FrNO2 in P3_121 / r2SCAN meta-GGA / field gradient Vzz (Fr): -7.35 ×10²¹ V/m² / field gradient's asymmetry (Fr): 0.19 / field gradient Vzz (N): -11.8 ×10²¹ V/m² / field gradient's asymmetry (N): 0.33 / quadrupole coupling size (N): 5.81 MHz / highest NQR line (N): 4.83 MHz
Rb2MnI2Cl4 in I4/mmm / r²SCAN+U+rVV10 / field gradient Vzz (Cl): 14.4 ×10²¹ V/m² / field gradient's asymmetry (Cl): 0.08 / quadrupole coupling size (Cl): 28.5 MHz / highest NQR line (Cl): 14.3 MHz